DFT results

formula  space group  case  method  remark  result
Cd3Zn3STe5  P1  neutral Zn-on-Cd antisite defect (Zn_Cd) (site 1 of 3), 24 atoms per supercell, pure elements as reference  MACE-MPA-0 (machine-learned potential)  -  defect formation enthalpy ΔHf 0.0 eV
InGa2Al5As8  Cm  B dopant on an Al site (B_Al) (site 1 of 5), 1 in every 10 substituted  LDA  doubtful: it includes the strain energy of another functional's geometry  energy of substitution 2.2 eV
La4SnSb2  I-42d  neutral Sn-on-Sb antisite defect (Sn_Sb), supercell size: 28 atoms  r2SCAN+D3(BJ)  -  DOS within ~0.4 eV of EF 0.825 states/eV per atom
Ti3MoN2  C2/m  (110) surface, 11.3 Å film  r2SCAN+SOC  -  DOS within ~0.2 eV of EF 0.663 states/eV per atom
HfNb2P  Cmcm  -  HSE06  -  DOS within ~0.2 eV of EF 0.325 states/eV per atom
Sc2SnN  P63/mmc  (11-20) slab, film 8.2 angstroms in thickness  LDA  -  calculated electronic band gap 0.0 eV
TiSiC2  P-4m2  neutral C vacancy (V_C) (next to 2 Si and 2 Ti), supercell size: 32 atoms  SCAN+rVV10  doubtful  total spin moment per cell 0.222 μB; largest local spin magnetic moment μ_spin 0.057 μB
B20 cobalt monosilicide  P213  Hf dopant on a Co site (Hf_Co), 1 in every 16 substituted  HSE06  -  energy of substitution 3.2 eV
KLaO2  P63/mmc  -  HSE06  -  calculated largest gap near EF 5.237 eV; calculated HOMO-LUMO gap 5.237 eV
Nb2WMo8  C2/m  (001) slab, film 13.6 angstroms in thickness  r2SCAN+rVV10  -  surface formation energy 3.7 J/m²
titanium trisulfide  P21/m  Sc dopant on a Ti site (Sc_Ti), 1 in every 8 substituted  PET-MAD-S 1.6+D3(BJ) (machine-learned potential)  -  energy of substitution -0.6 eV
ZrNb3V8  P3m1  Ta dopant on a vanadium site (Ta_V) (site 2 of 4), 1 in every 24 substituted  AM05  doubtful: it includes the strain energy of another functional's geometry  energy of substitution 0.2 eV
CaScAsO  Pmma  S substituting for O, 1 in 8  HSE06  -  calculated largest gap near EF 0.615 eV; calculated HOMO-LUMO gap 0.615 eV
Sr2Zn3As2O2  I4/mmm  (100) slab, film 4.1 angstroms in thickness  r2SCAN  -  VBM depth below vacuum 3.3 eV
Zr2Ti3N5  Immm  neutral B in an interstitial position (B_i), supercell size: 50 atoms  optPBE-vdW  -  DOS within ~0.4 eV of EF 0.405 states/eV per atom
MoGeSi  P4/mmm  -  HSE06  doubtful: it includes the strain energy of another functional's geometry  heat of formation -0.3 eV atom⁻¹